First-principles data

Calculations on PdInSn₂ (P3̄m1) (+2.4% biaxial strain in the (10-10) plane, other dimensions held) with DFT-PBEsol yield a near-Fermi-level density of states (DOS, window half-width ≈ 0.2 eV) of 0.418 states/eV per atom, a mean Fermi velocity ⟨vF⟩ of 7.290 10⁵ m/s, a strain-induced change in total energy of 10.83 meV/atom and a mean biaxial stress (tension positive) of 3.230 GPa.
Calculations on Al₃PAs₂ (Imm2) with DFT-PBEsol yield a B0 of 77 GPa.
With SevenNet-0+D3(BJ) (machine-learned potential), we obtain for Sc₅AlN₆ (C2/m) a Voigt–Reuss–Hill shear modulus of 115.7 GPa, a modulus of elasticity (Hill average) of 296.0 GPa, a ν (Hill average) of 0.279, a vL (polycrystal) of 9.311 km s⁻¹, a polycrystalline transverse sound velocity of 5.157 km s⁻¹ and an elastic Debye temperature θD of 776.7 K.
With bond-order (force field), we obtain for CdZn₃Te₄ (P3m1) (+2.4% biaxial strain in the (0001) plane, other dimensions held) a strain-induced change in total energy of 9.984 meV/atom and a mean biaxial stress (tension positive) of 2.146 GPa.
Calculations on BeCd2HgS4 (Pm) with DFT-PBE (remark: without LO-TO splitting) yield a highest phonon wavenumber at q = 0 (without LO–TO splitting) of 518 cm⁻¹.
Calculations on BiGa₃N₄ (Pm) with PET-MAD-S 1.6 (machine-learned potential) yield a mean atomic volume of 13.3 Å³ per atom.
Calculations on gallium(III) phosphide (GaP) (P6₃mc) (on the lattice of GaAs) with DFT-PBE yield a mean nearest-neighbour (NN) spacing of 2.484 angstrom and an average P-site bond length (4 nearest neighbors) of 2.488 angstrom.
Calculations on Mg₅Cd₂O₇ (I4/mmm) with revPBE+D3(BJ) yield a mean atomic volume of 10.8 Å³ per atom.
Calculations on Ti₄Si₃Ge (Cmmm) (+2.4% shear strain between [010] and [001]) with DFT (LDA) yield a mean nearest-neighbour (NN) spacing of 2.587 angstrom, a min. Si–1NN distance of 2.561 angstrom and a largest Si–ligand distance in the first coordination shell of 2.856 angstrom.
With DFT (LDA), we obtain for PdNiAgIn₂ (P3m1) (+0.75% biaxial strain in the (0001) plane) a near-Fermi-level density of states (DOS, window half-width ≈ 0.2 eV) of 0.514 states/eV per atom.
Calculations on GaAlN2 (Pmn21) with DFT (LDA) yield an electron effective mass m* of 0.25 m0.
Calculations on an atomically thin sheet of W₂Se₃Te (+1.6% biaxial strain in its plane) with DFT-PBE yield an electron effective mass m* of 0.33 m0.
Calculations on Co₂AgPd (P2/m) (no spin) with DFT-PBE (remark: doubtful: it includes the strain energy of another functional's geometry) yield a total energy with respect to the ferromagnetically initialised solution of 447.1 meV per Co atom.
Calculations on an atomically thin sheet of Ge₂Sc₂S₅ with PET-OMAD-S (machine-learned potential) yield a mean 2D Young's modulus of 130.2 N/m.
Calculations on PbPdCo2O4 (P2/m) (+1.5% uniaxial strain along [010]) with PET-OMat-S (machine-learned potential) yield a mean atomic volume of 11.8 Å³ per atom.
With SevenNet-0+D3(BJ) (machine-learned potential), we obtain for K₃NaTe₂O₈ (P3̄m1) a Voigt–Reuss–Hill shear modulus of 12.77 GPa, a modulus of elasticity (Hill average) of 33.74 GPa, a second-order elastic constant C11 of 51.87 GPa, a second-order elastic constant C12 of 21.88 GPa, a second-order elastic constant C13 of 13.20 GPa and a second-order elastic constant C33 of 85.22 GPa.
With DFT-PBE, we obtain for cubic perovskite strontium ferrate(IV) a near-Fermi-level density of states (DOS, window half-width ≈ 0.2 eV) of 0.216 states/eV per atom, a spin polarization P close to the Fermi level of -23.68 %, a largest local magnetic moment (spin contribution) of 2.779 μ_B, a Voigt–Reuss–Hill shear modulus of 93.11 GPa, a modulus of elasticity (Hill average) of 231.2 GPa and a second-order elastic constant C11 of 253.3 GPa. Experimentally, it has an ordered moment of 2.7 μB (perovskite, for Fe, 77 K, helical spin structure).
With DFT-PBE, we obtain for an atomically thin sheet of thallium(I) iodide (TlI) (+1.5% biaxial strain in its plane) an electron affinity (EA) of 2.65 eV.
With rigid-ion Morse (force field), we obtain for Sr2TiSnO6 (P4/mmm) (at 8 GPa) a mean atomic volume of 12.2 Å³ per atom.
With DFT-PBEsol, we obtain for Cd2Cl3Br (P-6m2) a minimum optical phonon frequency ω_min at the Γ point (imaginary modes negative) of -32.36 cm⁻¹.
Calculations on Al₂AsSb (Pmn2₁) (-1.5% uniaxial strain along [010]) with DFT-HSE06 yield a calculated direct band gap of 1.632 eV.
Calculations on Ta₄NbN₅ (Amm2) (-1% biaxial strain in the (001) plane) with DFT-PBEsol yield a largest Nb–ligand distance in the first coordination shell of 2.230 angstrom and a perpendicular strain ε⊥ along the (001) normal of 0.579 %.
Calculations on V2NbTa2C5 (Immm) (+2.4% uniaxial strain along [010]) with DFT-PBEsol yield a calculated band gap of 0.00 eV.
With DFT-HSE06, we obtain for zinc-blende CdTe (F-43m) (-0.5% uniaxial strain along [001]) a calculated direct band gap of 1.154 eV. Experiment gives unstrained CdTe (F-43m) a band gap of 1.47 eV (300 K).
With DFT-PBEsol, we obtain for FePt₂Ni₅ (P4/mmm) (+1.5% biaxial strain in the (001) plane) a near-Fermi-level density of states (DOS, window half-width ≈ 0.2 eV) of 1.286 states/eV per atom, a spin polarization P close to the Fermi level of -57.46 %, a largest local magnetic moment (spin contribution) of 2.924 μ_B, a strain-induced change in total energy of 4.215 meV/atom and a mean biaxial stress (tension positive) of 3.743 GPa.
With DFT-PBEsol, we obtain for LuGa₂AlO₆ (Cm) a mean atomic volume of 11.6 Å³ per atom.
Calculations on magnesium ferrite (MgFe₂O₄) (I4₁/amd) (+0.8% biaxial strain in the (100) plane) with DFT-PBEsol yield a magnetization M of 0.01 μ_B/atom. In experiments on unstrained MgFe2O4 (spinel, Fd-3m), the saturation moment per atom is 0.157 μB (extrapolated to 0 K).
With SevenNet-l3i5 (machine-learned potential), we obtain for HfZr₂MoN₄ (Pmm2) an E_f of -1.34 eV per atom.
Calculations on Hg2Zn2S3Se (P3m1) with Stillinger-Weber (force field) yield a B0 of 77 GPa.
With EAM (force field), we obtain for L10 FeNi (P4/mmm) (-2% uniaxial strain along [110]) (remark: without LO-TO splitting) a highest phonon wavenumber at q = 0 (without LO–TO splitting) of 501 cm⁻¹.
With DFT-r2SCAN, we obtain for MgZnS₂ (Cm) (+1.2% biaxial strain in the (001) plane) a calculated band gap of 3.30 eV.
Calculations on RbIn₃Se₂ (P6/mmm) with DFT-r2SCAN yield a minimum optical phonon frequency ω_min at the Γ point (imaginary modes negative) of -62.31 cm⁻¹.